| Formula | Space group | System | Functional | Remark | Principal value of the isotropic elastic dipole tensor, P (positive = expansive) [eV] |
|---|---|---|---|---|---|
| Co | Fm3̄m, no. 225 | chromium on a lattice site | PBEsol | the same calculation in RPBE missed its lab check | -1.0 |